Task: estimate the r2SCAN with a full core hole result for an O atom (neighbours Zn at 1.96 Å (which has 4 O), Zn at 2.02 Å (4 O), Zn at 2.09 Å (4 O), In at 2.20 Å (6 O)) in amorphous InGaZnO4 (cooled at 3 K/ps) (defect-free, quenched sample 7, 1 eV broadening, energy scale calibrated to ZnO's measured peak) (remark: not checked against measurements; a learned potential made the glass).
Answer: σ_peak (O K-edge absorption, 1st of 3 peaks) 1.44 Mb, O K-edge XAS intensity at the top of peak 2 of 3 (as a cross section) 0.81 Mb and maximum cross-section of the 3rd of 3 peaks in the O K-edge absorption spectrum 0.36 Mb